DFT results

Calculations on Mn2Fe5Ni in Imm2 with MACE-MPA-0 (machine-learned potential) yield a G_VRH of 76.25 GPa, a VRH-averaged elastic modulus E of 192.7 GPa, a polycrystalline Poisson's ratio ν (Hill average) of 0.263, a longitudinal sound velocity vl (polycrystalline) of 5.275 km s⁻¹, a transverse elastic wave velocity in the polycrystal of 2.990 km s⁻¹ and a Debye temperature derived from elastic moduli of 446.5 K.
Calculations on monoclinic Cs2CaZn2S4 in C2/m, no. 12 with r²SCAN yield a G_VRH of 19.70 GPa, a VRH-averaged elastic modulus E of 49.11 GPa, a polycrystalline Poisson's ratio ν (Hill average) of 0.246, a longitudinal sound velocity vl (polycrystalline) of 3.873 km s⁻¹ and a transverse elastic wave velocity in the polycrystal of 2.247 km s⁻¹.
With SevenNet-0 (machine-learned potential), we obtain for orthorhombic Cr3SiP in Cmcm, no. 63 a G_VRH of 45.41 GPa, a VRH-averaged elastic modulus E of 126.7 GPa, a polycrystalline Poisson's ratio ν (Hill average) of 0.395, a longitudinal sound velocity vl (polycrystalline) of 6.899 km s⁻¹, a transverse elastic wave velocity in the polycrystal of 2.878 km s⁻¹ and a Debye temperature derived from elastic moduli of 411.9 K.
With SevenNet-l3i5 (machine-learned potential), we obtain for trigonal NbMoInC in P-3m1, no. 164 a G_VRH of 57.97 GPa, a VRH-averaged elastic modulus E of 155.4 GPa, an elastic stiffness coefficient c11 of 223.7 GPa, an elastic stiffness coefficient c12 of 102.0 GPa, an elastic stiffness coefficient c13 of 138.4 GPa and an elastic stiffness coefficient c33 of 275.7 GPa.